Simulation summary

| Formula | Space group | Case | Theory | Remark | Result |
|---|---|---|---|---|---|
| CoTe2 | P-3m1, No. 164 | ultrathin sheet, layer count 1 | MACE-MPA-0 (machine-learned potential) | doubtful: it includes the strain energy of another functional's geometry | formation enthalpy -0.16 eV/atom |
| NaCl-type SrSe (110) surface | - | 15.4 Å thick film | DFT-PBEsol | - | valence band maximum below the vacuum level 4.12 eV |
| InSb | Cmcm, No. 63 | Cd(In) (next to 6 Sb), substituted fraction x = 1/12 | DFT-PBE | - | substitution energy E_sub 0.13 eV |
| ScSb3SeTe5 | - | ultrathin sheet | DFT-PBEsol | - | lattice constant a 4.090 Å; lattice constant b 7.374 Å; mean nearest-neighbour (NN) spacing 2.856 Å; thickness excluding van der Waals radii 7.404 Å; mean interatomic distance between selenium and its 3 nearest neighbouring atoms 2.781 Å |
| CsI3 (001) surface | Pnma, No. 62 | 10.5 Å thick film | HSE06@PBE | - | valence band maximum below the vacuum level 6.56 eV |
| B2 MgRh (110) surface | - | 11.0 Å thick film | rVV10 | doubtful | density of states within about 0.2 eV of the Fermi energy 0.794 states/eV per atom |
| MgCd2SeTe2 | P3m1 | (11-20) surface, 6.7 Å film | DFT (LDA) | - | valence band maximum below the vacuum level 5.70 eV |
| Pb2ZrTiO6 | P4mm, No. 99 | Al(Pb), substituted fraction x = 1/6 | DFT-PBE | doubtful: the moment doesn't fit the electron count, so bands are partly filled on this k-mesh | net spin magnetization integrated over the cell 0.778 μ_B; maximum local spin moment 0.136 μ_B |